DFT results

According to r2SCAN, boron fluoride oxide [Pca2<sub>1</sub>] has a volume per atom of 9.6 Å³ per atom.

At the LDA level, cadmium tetraiodomercurate(II) [I-4] shows a volume per atom of 37.2 Å³ per atom.

At the r2SCAN level, Mg2CdS3 [Cmc21] shows a volume per atom of 23.4 Å³ per atom.

At the r2SCAN+rVV10 level, PtSeTe [R3m] shows a volume per atom of 24.8 Å³ per atom.

According to LDA, ReRhTa<sub>2</sub> [Fm-3m] has a volume per atom of 15.5 Å³ per atom.

According to r2SCANh, Nb<sub>8</sub>O<sub>22</sub>Si [C2] has a volume per atom of 13.2 Å³ per atom.

According to r2SCAN, C<sub>6</sub>FeMg<sub>5</sub>O<sub>18</sub> [P-3] has a volume per atom of 9.3 Å³ per atom.

At the HSE06 level, As<sub>2</sub>BaGe<sub>2</sub>Sb<sub>2</sub>Sn<sub>2</sub>Sr [P4<sub>2</sub>] shows a volume per atom of 30.7 Å³ per atom.

At the r2SCAN level, Ti2NbSi [Cmcm] shows a volume per atom of 16.3 Å³ per atom.

At the r2SCAN level, AsNi<sub>2</sub>Sn [P-6m2] shows a volume per atom of 15.5 Å³ per atom.

According to r2SCAN+rVV10, Bi<sub>4</sub>PbSb<sub>4</sub>Se [I4] has a volume per atom of 32.0 Å³ per atom.

At the r2SCAN+rVV10 level, BaRb<sub>2</sub>SnTe<sub>4</sub> [P2<sub>1</sub>2<sub>1</sub>2<sub>1</sub>] shows a volume per atom of 41.0 Å³ per atom.

At the r2SCAN+rVV10 level, LiLuMg18Se16S4 [P3m1] shows a volume per atom of 20.1 Å³ per atom.

At the PBEsol level, AgAl<sub>4</sub>Cs<sub>3</sub>O<sub>8</sub> [P-1] shows a volume per atom of 18.6 Å³ per atom.

At the r2SCAN level, Ta2V3Ge [P63/mmc] shows a volume per atom of 14.9 Å³ per atom.

According to PBE0, ErReO5 [C2221] has a volume per atom of 15.6 Å³ per atom.